With PET-OMat-S (machine-learned potential), we obtain for Ca2VPtO6 in C2/m (remark: without LO-TO splitting) a maximum zone-center phonon frequency (no LO-TO splitting) of 717 cm⁻¹. With Stillinger-Weber (force field), we obtain for a sheet of WS2 (-2% biaxial strain in its plane) an elastic strain energy of 11.54 meV per atom and an average in-plane stress σ_2D (+ tensile, − compressive) of -3.421 N/m. Calculations on SnSrTi2O6 in Amm2 with DFT (PBE) yield a hole effective mass m_h* harmonically averaged over directions of 1.616 m₀. With PET-OMAD-S (machine-learned potential), we obtain for GeSSe in C2, no. 5 (C2 atomic arrangement) a bulk modulus B_0 of 17 GPa. With r2SCAN meta-GGA, we obtain for MgAgAs-type LuAuSn a longitudinal sound speed in the polycrystalline material of 3.759 km/s, a polycrystalline transverse sound velocity of 2.068 km/s and an elastic-constant Debye temperature T_D of 238.0 K. With SevenNet-l3i5 (machine-learned potential), we obtain for TiCd2 in P63/mmc a C11 of 94.72 GPa, a C12 of 50.72 GPa, a C13 of 32.67 GPa, a C33 of 67.83 GPa and a C44 of -0.45 GPa. Calculations on SrIrCd4 in Pmma, no. 51 with DFT (PBEsol) yield a density of states within about 0.4 eV of the Fermi energy of 0.442 states/eV per atom. Calculations on Co2AgAl3 in Cm, no. 8 (at 4.5 gigapascals) with DFT (PBE) yield a longest Ag–neighbour distance in the first coordination sphere of 3.038 Å and a dilatation ΔV/V of -3.166 %.